compound & symmetry & case & functional & Seebeck coefficient at 600 K and an electron concentration of 10¹⁹ cm⁻³ (scattering rate proportional to the DOS) [uV/K] & p-type Seebeck coefficient S (10¹⁹ cm⁻³, 600 K, DOS-proportional scattering) [uV/K] \\
\hline
YAgTe2 & P-421m & temperature: 600, bands: hse06, doping: 19 & Boltzmann transport with scattering in proportion to the density of states (r²SCAN's bands fitted to HSE06's, with spin-orbit coupling) & -310 & 224 \\
AlCdSbTe & #160 & temperature: 600, bands: hse06, doping: 19 & Boltzmann transport with scattering in proportion to the density of states (r²SCAN's bands fitted to HSE06's, with spin-orbit coupling) & -154 & 199 \\
ZrSr4N4 & #2 & temperature: 600, bands: hse06, doping: 19 & Boltzmann transport with scattering in proportion to the density of states (r²SCAN's bands fitted to HSE06's, with spin-orbit coupling) & -217 & 433 \\
RhSbTe & #198 & temperature: 600, bands: hse06, doping: 19 & Boltzmann transport with scattering in proportion to the density of states (r²SCAN's bands fitted to HSE06's, with spin-orbit coupling) & -441 & 374 \\